Compound  Symmetry  Case  Method  Remark  Result  expt.
SSb2SeTe(010) slab  P2_1/m  4.1 Å film  PBEsol  -  surface energy 0.20 J/m2  -
cubic SZn(110) slab  -  15.1 Å film  PBE0@PBE  -  computed band gap 4.28 eV  bulk SZn (zincblende, F-43m): band gap 3.8 eV (direct)
IrSiTa(010) slab  Pnma  5.7 Å film  r2SCAN  -  density of states within about 0.2 eV of the Fermi level 0.562 states/eV per atom  -
Rh2TiW  P4/mmm  -  PBEsol  -  density of states within about 0.2 eV of the Fermi level 0.870 states/eV per atom; mean Fermi velocity 3.920 10⁵ m/s  -
HgZnSSe  R3m  -  PBEsol+D3(BJ)  -  computed widest gap near the Fermi level 0.400 eV; computed gap between filled and empty levels 0.400 eV  -
ordered Mg0.5Cd0.5Sn0.5Ge0.5O3  R3  -  PBE  doubtful: it includes the strain energy of another functional's geometry  energy of mixing from Mg2SnGeO6 and Cd2SnGeO6 in the R3 structure 9.785 meV/atom  -
S4SnZr  P3m1  antimony dopant on a sulfur site (Sb_S) (site 3 of 4), 2.78% Sb  LDA  doubtful: the moment doesn't fit the electron count, so bands are partly filled on this k-mesh  net spin moment of the cell 0.556 μB; largest spin moment on one atom 0.274 μB  -
ScGa2AlO6  R3  In substituting for Ga (site 2 of 2), 1 in 8  PET-OMat-S (machine-learned potential)  -  substitution energy 1.09 eV  -